Within HSE, a hydrogen interstitial complexed with an yttrium-for-hafnium substitution in monoclinic HfO2 (charge +1, spin 1/2, about C1 symmetry, nucleus: Hf with 7 O at 2.06 to 2.19 Å, 2.17 Å from the atom with the most spin) (remark: the isotropic part lacks core polarization) is found to have an A_iso(¹⁷⁷Hf) of -16.8 MHz and a ¹⁷⁷Hf dipolar HFC A_dip (A∥ = A_iso + 2A_dip) of -0.67 MHz.